formula & space group & theory & shear modulus [GPa] & Young's modulus [GPa] \\
\hline
YZr4N4 & I4/m & DFT-r2SCAN & 127 & 313 \\